DFT results

r²SCAN+rVV10 predicts that Pm-3m Cu3Au(110) on I41/amd ScVO4(101) has a shortest film–substrate distance of 1.97 Å and an interface dipole of 0.888 eV. HSE06 hybrid DFT predicts that CaC2 (I4/mmm, no. 139) has a computed band-gap energy of 2.5 eV.